DFT results

crystal & space group & case & method & strain energy [meV per atom] & mean in-plane stress (negative in compression) [GPa] \\
\hline
β-Ga2O3 & C2/m & +3% biaxial strain in the (010) plane & GFN1-xTB (tight binding) & 14.34 & 6.507 \\